{"compound": "ordered In0.5Al0.5As0.25Sb0.75", "space_group": "Pm, #6", "system": "Te atom occupying an As lattice site (Te_As) (site 1 of 2), substituted fraction x = 1/4", "method": "r2SCAN", "remark": "doubtful", "substitution energy [eV]": 0.70}
{"compound": "ordered Mg0.5Cd0.5SiAs2", "space_group": "I-4, #82", "system": "Te atom occupying an As lattice site (Te_As), substituted fraction x = 1/20", "method": "PBEsol", "remark": "doubtful", "substitution energy [eV]": 0.84}
{"compound": "GeSi2N4", "space_group": "Pm, #6", "system": "C atom occupying a N lattice site (C_N) (site 2 of 8), substituted fraction x = 1/16", "method": "revPBE", "remark": "doubtful: it includes the strain energy of another functional's geometry", "substitution energy [eV]": 2.86}
{"compound": "Cd3Zn3S5Te", "space_group": "P3m1, #156", "system": "Ga atom occupying a Zn lattice site (Ga_Zn) (site 1 of 3), substituted fraction x = 1/9", "method": "PBE", "remark": "doubtful: it includes the strain energy of another functional's geometry", "substitution energy [eV]": 1.09}